Simulation summary

DFT-LDA predicts that rock-salt MgO with 4 Be for Mg in 16 formula units (one quasi-random cell, (111) film clamped to the lattice of VN, space group P1, pseudocubic axes a ≤ b ≤ c) (remark: not checked against measurements; for one orientation of the dopants; the film keeps a shear from its dopants' order; includes local shifts around the defects) has an ionic polarization P_ion (nominal charges) of 35.3 μC/cm².
r2SCAN+rVV10 gives Ti-site co-substituted BaTiO3 perovskite (1 In + 1 Ta, 8-f.u. cell) (stress-free monoclinic Cm phase, most stable ordering found, pseudocubic frame with a ≤ b ≤ c) (remark: not checked against measurements; the cell is polar, so this may be a frozen ferroelectric's response; includes local shifts around the defects) an ionic polarization P_ion (nominal charges) of 19.6 μC/cm².
r2SCAN+rVV10 gives a Ruddlesden-Popper Sr5Ti4O13 supercell (2 f.u.) in which Ba replaces 4 of the Sr atoms (lowest arrangement found, stress-free, space group Fmm2, the ideal Ruddlesden-Popper cell's axes a ≤ b) (remark: not checked against measurements; functionals disagree on how polar it is; the cell is polar, so this may be a frozen ferroelectric's response; includes local shifts around the defects) an ionic polarization P_ion (nominal charges) of 8.3 μC/cm².
DFT-LDA predicts that B1 MgO with 4 substitutional Be on the Mg sublattice per 16-formula-unit supercell (one quasi-random cell, (001) film clamped to the lattice of NbN, space group P1, pseudocubic axes a ≤ b) (remark: not checked against measurements; the rock-salt cell is far from its ideal form; the film keeps a shear from its dopants' order; includes local shifts around the defects) has an ionic polarization P_ion (nominal charges) of 4.8 μC/cm².
r2SCAN+rVV10 gives a SrTiO3/SrHfO3 superlattice (perovskite structure, (001) orientation) (2/2 cation-layer sequence, fully relaxed, Pmc2₁ symmetry, pseudocubic axes ordered a ≤ b) (remark: not checked against measurements; the cell is polar, so this may be a frozen ferroelectric's response; omits the quantum motion that keeps real SrTiO3 non-polar) an ionic polarization P_ion (nominal charges) of 12.5 μC/cm².
r2SCAN+rVV10 gives the perovskite phase of PbTiO3 ((111)-oriented P1 film, misfit strain um = -2%, pseudocubic lattice vectors ordered a ≤ b ≤ c) (remark: not checked against measurements; functionals give different space groups; the cell is polar, so this may be a frozen ferroelectric's response; one mode may be slightly unstable) an ionic polarization P_ion (nominal charges) of 44.2 μC/cm².